compound & space group & case & functional & calculated widest band gap in the vicinity of the Fermi level [eV] & calculated energy separation between the highest filled and lowest empty states [eV] & lab value \\
\hline
Sr2PbTiO6 & P4mm & V substituting for Ti, 1 in 4 & revTPSS & 0.518 & 0.000 & - \\
MgO & Fm-3m & - & r2SCAN+D3(BJ) & 5.828 & 5.828 & band gap = 7.8 eV (rock-salt, approximate) \\